InGaZnO4 in the amorphous phase, O atom (bonded to 1 Ga and 3 Zn at 1.84 to 2.22 Å), non-defective cell, melt-quench realization 5
functional: r²SCAN
remark: such values missed their lab check; a learned potential made the glass
C_Q(¹⁷O): -2.28 MHz
electric-field-gradient (EFG) asymmetry η: 0.30